First-principles data

compound & space group & theory & remark & electronic thermal conductivity by Wiedemann Franz at 300 K [W/(m K)] & bulk over shear modulus & longitudinal sound speed [km/s] & transverse sound speed [km/s] & mean sound speed [km/s] & Debye temperature [K] & minimum lattice thermal conductivity [W/(m K)] \\
\hline
NiPtCu$_6$ & P4/mmm & r²SCAN & metallic, and in good metals electrons carry most of the heat & 210 & 3.21 & 4.83 & 2.27 & 2.55 & 333 & 1.0 \\
B19 MoIr & Pmma & r²SCAN & metallic, and in good metals electrons carry most of the heat & 64 & 1.83 & 5.95 & 3.35 & 3.72 & 452 & 1.2 \\
Mg$_2$Ni$_3$Ga & R$\bar{3}$m & r²SCAN & metallic, and in good metals electrons carry most of the heat & 65 & 1.79 & 6.04 & 3.42 & 3.80 & 475 & 1.3 \\
delta-Ni$_2$Si & - & r²SCAN & metallic, and in good metals electrons carry most of the heat & 40 & 3.00 & 6.41 & 3.08 & 3.46 & 469 & 1.4 \\